Calculated properties

Crystal	Space group	Case	experiment	Theory	Remark	Result
W2TeSe3	P3m1	-	-	r2SCAN+rVV10	-	shear modulus G 37 GPa; elastic modulus 89 GPa
Mn3O4	I41/amd	-	formation enthalpy = -1384.5 kJ/mol, or -2.0499 eV/atom (hausmannite, 298.15 K)	HSE06	-	enthalpy of formation -1.97 eV atom⁻¹
Sr2CuTeO6	#87	-	-	r2SCAN+U+rVV10	-	splitting (bipolar) 0.00 eV
HgBiSb	#12	-	-	r2SCAN+rVV10	-	magnetization M 0.00 μ_B/atom
Ba3Ru2O7	#139	-	-	r2SCAN	-	resistivity–MFP product 33.3 10⁻¹⁶ Ω m²; ρλ along the best axis 22.3 10⁻¹⁶ Ω m²; majority-minus-minority spin polarisation of the current -59 %
(211)-oriented HfCu4Si2 surface	#136	-	-	r2SCAN	-	surface formation energy 1.68 J/m^2
ThMo2Si2C	#123	-	-	r2SCAN	-	magnetization M 0.00 μ_B/atom
HgPdSeO6	#163	-	-	r2SCAN+rVV10	-	bulk elastic modulus 141 GPa
cotunnite-type CaH2	-	-	formation enthalpy = -181.5 kJ/mol, or -0.627 eV/atom (orthorhombic)	r2SCAN	-	enthalpy of formation -0.67 eV atom⁻¹
AlVO3	#148	-	-	r2SCANh	-	electronic band gap (r2SCANh hybrid meta-GGA) 2.11 eV; r²SCANh direct–fundamental gap difference 0.07 eV
CaZn3Pt4O12	Im-3	-	-	r2SCAN	-	density ρ 9.27 g cm⁻³; decomposition energy ΔEd (compound minus competing phases) 120 meV per atom; cohesive energy 4.29 eV atom⁻¹
(221)-oriented Ta2CrB2 surface	#127	no spin	-	r2SCAN	-	surface formation energy 3.93 J/m^2
delafossite AgInO2	#166	-	-	the RPA on formation and cohesion (on r2SCAN's orbitals)	-	cohesive energy in the random-phase approximation 3.77 eV atom⁻¹
Cu6CrO8	#12	-	-	r2SCAN+U	not an altermagnet	maximum spin polarization of the current over all directions 0.00 %; largest altermagnetic splitting between spin-up and spin-down bands 0.00 eV; mean altermagnetic band splitting 0.000 eV
Dy6CoTe2	#38	-	-	r2SCAN	-	enthalpy of formation -0.74 eV atom⁻¹
ZrNb2C2	#71	-	-	r2SCAN	-	density ρ 7.06 g cm⁻³; decomposition energy ΔEd (compound minus competing phases) 14 meV per atom; cohesive energy 7.50 eV atom⁻¹; N(EF) 0.29 per eV per atom